Calculated properties

[r2SCAN on HSE06 geometries] 4H-SiC [P6_3mc, hexagonal], Sc(Si)-Sc(Si) associate, 4H polytype, charge -1, spin 1/2, on the quasi-cubic site of Si and the quasi-cubic site of Si, about C1 symmetry, nucleus: C with 4 Si at 1.89 to 1.92 Å, 3.02 Å from the atom with the most spin: Voronoi spin population of the atom = 0.033 electrons
[RPBE at r2SCAN's lattice] zincblende GaSb, point defect H(i), charge +1, C3v symmetry, local vibrational mode: the highest of 2, mainly a stretch of Sb-H (remark: rough, as the stretch pulls hard on its neighbours): ω_harm (64-site cell, 1 k-point) = 1716 cm⁻¹
[r2SCAN with half a core hole] amorphous oxide with a metal composition of In:Ga:Zn = 1:4:1, O atom (of a hydroxyl; neighbours Ga at 1.87 Å (which has 4 O), Ga at 2.15 Å (5 O), In at 2.34 Å (6 O); H at 0.995 Å; 1.0 Å from the defect) at interstitial H (charge +1; as a hydroxyl; nearest metals Ga at 2.2 Å, Zn at 2.4 Å, Ga at 2.7 Å, In at 2.8 Å and In at 2.9 Å), 1 eV line broadening, absolute energy scale set by the measured peak of ZnO (remark: not checked against measurements; a learned potential made the glass): maximum cross-section σ_max of the 1st of 4 O K-edge absorption peaks = 0.99 Mb, σ_peak (O K-edge, 2nd of 4 peaks) = 1.21 Mb, O K-edge NEXAFS cross section at the 3rd of 4 maxima = 1.20 Mb, σ_abs at the 4th of 4 O K-edge maxima = 0.70 Mb
[DD-PBE0] self-trapped holes (a peroxide at charge +2) in amorphous Ga-Zn oxide (Ga:Zn = 1:2), Fermi level at EC, referenced to the pristine film (remark: a learned potential made the glass; not checked against measurements, and a related check on crystals missed): standard deviation of formation energies over sites, Fermi level at the valence band edge, charge state +2 = 0.56 eV
[RPBE//rev-vdW-DF2] surface step Al(C2H5)(CH3O)* → Al(CH3O)* + C2H5* on Al-terminated ZrAl3(110) with the D0₂₃ structure: energy barrier for the surface reaction from the adsorbed initial state = 0.91 eV
[PBEsol] Nb3 cluster on Ir(111), lowest-energy structure found, unreacted with the surface (remark: the same calculation in r2SCAN+rVV10 missed its lab check): binding energy per atom relative to isolated adatoms (positive = bound) = -0.30 eV, binding energy of one atom to the rest of the adsorbed cluster, relative to an isolated adatom (positive if bound) = -0.40 eV, formation energy per atom with respect to bulk metal = 0.22 eV
[rev-vdW-DF2 on r2SCAN+rVV10 geometries] one He atom on free-standing monolayer 1H-MoS2 with a vacancy of one Mo and three of its S neighbours (cut from the upper face) (remark: r2SCAN+rVV10 missed its lab check on the few such cases measured; the defect has reconstructed, with an atom moved to another site; partly strain, at r2SCAN+rVV10's lattice constant): relative energy of the membrane-crossing TS (free gas + sheet = 0) = 1.92 eV, barrier to pass through the sheet from the upper-side physisorption well = 1.94 eV
[r2SCAN+rVV10//rev-vdW-DF2] Ni(CH3N(CH2)CH2CH2N(CH3)CH3)Cl2* → NiCl2* + CH3N(CH2)CH2CH2N(CH3)CH3* on the Al-terminated NiAl(100) surface (remark: this method puts whole depositions too far uphill): ΔE_rxn (species adsorbed separately) = 0.29 eV
[r2SCAN+rVV10] a-Si3N4 surface model with NH2 and NH terminations (areal densities of 4.3 and 4.3 nm⁻², respectively), band of the antisymmetric N-H stretch of NH2 bonded to Si (the higher in wavenumber of 2 such; one mode per cell) at the reacting site before the step N-H* + HfCl4 → N-HfCl3* + HCl, 1.2 nm² supercell (remark: such values missed their lab check in r2SCAN+rVV10; one small patch, and a learned potential made the glass): harmonic vibrational wavenumber ν̃ = 3603 cm⁻¹, anharmonic frequency (Morse estimate) = 3444 cm⁻¹, ω_harm (D in place of H) = 2656 cm⁻¹
[binary-encounter-Bethe (BEB) theory on G0W0 levels//ωB97X-D3(BJ)] gaseous Mg(NH2)(NEtMe), name: amido(ethylmethylamido)magnesium (remark: not checked against measurements): total electron-impact ionization cross section at 8 eV = 0.0778 Å², total electron-impact ionization cross section at 10 eV = 0.735 Å², total electron-impact ionization cross section at 12 eV = 1.61 Å², total electron-impact ionization cross section at 15 eV = 3.55 Å², total electron-impact ionization cross section at 20 eV = 7.51 Å², total electron-impact ionization cross section at 30 eV = 12.9 Å²
[PBEsol on r2SCAN geometries] IrO2 [P4_2/mnm, tetragonal], vacancy-mediated migration of magnesium, replacing iridium, with an iridium-site vacancy as its partner (remark: the same calculation in r2SCAN missed its lab check; a structure wasn't relaxed in its final electronic state): diffusion activation energy at constant vacancy concentration = 5.00 eV
[transition-state theory on RPBE//r2SCAN+rVV10] OH-terminated α-cristobalite SiO2(101) with 4.9 OH nm⁻² as single silanols, reaction O-W(NtBu)2(NMe2)* → O-WH(NtBu)2* + MeN=CH2 (β-hydride elimination; following O-H* + W(NtBu)2(NMe2)2 → O-W(NtBu)2(NMe2)* + HNMe2; the grafted W is bonded to one O of the surface), 1.63 nm² surface cell (remark: not checked against measurements): log₁₀[k(100 °C)/s⁻¹] for the barrier-crossing step = -18.9, log₁₀[k(200 °C)/s⁻¹] for the barrier-crossing step = -12.2, log₁₀[k(300 °C)/s⁻¹] for the barrier-crossing step = -7.9, log₁₀[k(400 °C)/s⁻¹] for the barrier-crossing step = -4.9
[HSE06] monoclinic HfO2 [P21/c], Ba on Hf's site next to Sn on Hf's site, charge -1, spin 1/2, about C1 symmetry, nucleus: Ba with 8 O at 2.38 to 3.21 Å, part of the defect, 4.43 Å from the atom with the most spin (remark: the isotropic part lacks core polarization): principal ¹³⁷Ba hyperfine value (smallest in size) = 54.9 MHz, principal ¹³⁷Ba hyperfine value (middle in size) = 55.2 MHz, principal ¹³⁷Ba hyperfine value (largest in size) = 127 MHz
[r²SCAN] Si-I, S(Si)-Au(Si) associate, net magnetization 2 μB (q = +1), 1 μB (q = 0) (remark: the spin is unsure; such energies were too low in their lab check): classical (Franck-Condon) emission energy for radiative electron capture at charge +1 = 0.33 eV, vertical electron photoionization energy of the defect in charge state 0 = 0.58 eV, vertical transition energy for radiative hole capture, initial charge state 0 = 0.20 eV, E_abs for hole photoemission to the valence band from q = +1 (vertical) = 0.44 eV
[RPBE on rescaled rev-vdW-DF2 geometries] diffusion of subsurface N toward the Si/Ti-terminated Ti5Si3(0001) surface, weakest-bound of 2 N adatoms per supercell (4.2 atoms/nm²), from its preferred site 2.15 to 4.3 Å below the surface to its preferred subsurface site in the top 2.15 Å, others still adsorbed (remark: not checked against measurements): overall classical barrier height (ZPE excluded) = 3.10 eV
[LAK on r2SCAN geometries] amorphous In-Ga-Zn oxide (In:Ga:Zn = 5:1:6), Zn atom (bonded to 4 O; 3.50 Å from the defect) at an O vacancy (charge +2; the missing O was bonded to 1 In and 2 Zn; nearest metals In at 2.2 Å, Zn at 2.7 Å, Zn at 2.8 Å, Zn at 2.8 Å and Zn at 3.0 Å) (remark: such values missed their lab check; a learned potential made the glass; includes a lasting rearrangement of the glass): ⁶⁷Zn C_Q = 34.3 MHz
[PBE0-D3(BJ)//ωB97X-D3(BJ)] ligand-exchange intermediate for CuI(g) + BCl3(g) → CuCl(g) + BCl2I(g), total spin 0, having both the existing and the new bonds (remark: not checked against measurements): enthalpy minus the summed enthalpies of the isolated reactants, all at 298 K = -32.8 kJ/mol
[PBEsol + defect scattering theory] Al3Zr4 [P6/mmm, hexagonal], one excess Zr atom, on an Al site, having kicked out the Al atom (remark: not checked against measurements; less reliable, as a host atom has left its site): Tr(Δρ0)/(3c) (c → 0) = 80.6 μΩ cm per at.%
[HSE06 on r2SCAN+rVV10 geometries] planar-constrained hexagonal h-Al0.75Sc0.25N with 8.33% of the cations replaced by Mg and 8.33% by Si, stress-free, Al28Sc12Si4Mg4N48 SQS supercell, one configuration (remark: this method missed its lab check): calculated electronic band gap (counting any defect levels) = 3.11 eV
[r2SCAN+rVV10] hydroxylated α-Al2O3(0001) slab carrying 15.3 bridging OH groups per square nanometre, reaction O-H* + O-Y(OH)2* → (O)2Y(OH)* + H2O (condensation; following O-H* + YCp3 → O-Y(C5H5)2* + CpH and then O-Y(C5H5)2* + H2O → O-Y(C5H5)(OH)* + CpH and then O-Y(C5H5)(OH)* + H2O → O-Y(OH)2* + CpH; the grafted Y is bonded to one O and two OH of the surface), 1.37 nm² surface cell: TS bond length of the new H-O bond = 1.13 Å, TS bond length of the scissile O-H bond = 1.34 Å, TS bond length of the scissile Y-O bond = 2.33 Å, lower bound for the imaginary frequency ν‡ at the saddle point = 322 cm⁻¹
[r2SCAN+rVV10] bare W(110), gain peak (mostly the symmetric C-H stretch of CH2 bonded to C and Ru) in the infrared difference spectrum (after less before, reacting groups only, field normal to the surface, 20 cm-1 line width) of the step Ru(dmbd)(CO)3 → Ru(dmbd)(CO)2* + CO* (dmbd = 2,3-dimethylbutadiene), 1.1 nm² cell (remark: such values missed their lab check in r2SCAN+rVV10; the product may have lower forms): harmonic vibrational wavenumber ν̃ = 3118 cm⁻¹
[HSE06 ΔSCF on r2SCAN+rVV10 geometries] germanium (100) surface (2×1) whose dimers each carry one hydrogen atom and one OH group, with all the groups on the same side of the row, Si atom (in Cl5Si2; bonded to 2 Cl and Si, and to O of the surface) of the adsorbed product of the step O-H* + Si2Cl6 → O-Si(SiCl3)Cl2* + HCl (SiCl3 = trichlorosilyl), coverage 0.78 × 10¹⁴ cm⁻² (remark: not checked against measurements; the product may have lower forms): Si 2p3/2 XPS chemical shift referenced to the Si atom bonded to Si and 3 Cl in the free Si2Cl6 molecule = -1.91 eV
[DD-r2SCAN] zincblende GaAs [F-43m, cubic], V(As)-Sn(Ga) associate, net magnetization 0 μB (q = +2), 1 μB (q = +1) (remark: one charge is never the lowest (negative U); the carrier changes its orbital on the way; such barriers missed their lab check, and real ones can be far lower): Marcus barrier for electron capture in charge state +2 = 0.04 eV, classical hole capture barrier at charge +1 from the configuration coordinate diagram = 0.22 eV, nonradiative hole capture barrier in the Marcus approximation, charge state +1 before capture = 0.04 eV
[r²SCAN] dangling bond on nitrogen bridging two silicon atoms, with hydrogen introduced, near the interface of a Si3N4 film on (001)-oriented Si, 0.6 Å from interface 1 on the Si side (remark: one site in one model; a lower structure may be missing; the same calculation in HSE06 missed its lab check): H passivation (binding) energy vs. interstitial H at 4.3 Å depth in amorphous Si3N4, EF − EV = 0 in Si, positive if bound = 1.27 eV, binding energy of H referenced to interstitial H (4.3 Å into the amorphous Si3N4), Fermi energy at mid-gap of Si, positive = bound = 1.43 eV, energy gained by binding H, relative to interstitial H 4.3 Å into a-Si3N4, for EF at the Si conduction-band edge = 1.43 eV